DFT results

Task: estimate the r2SCAN result for CaSnS$_{2}$ in #31.
Answer: theoretical lowest direct energy gap with spin–orbit effects 0.73 eV